AlB2-type BaGa2 / r2SCAN meta-GGA / cell volume per atom: 28.9 A^3/atom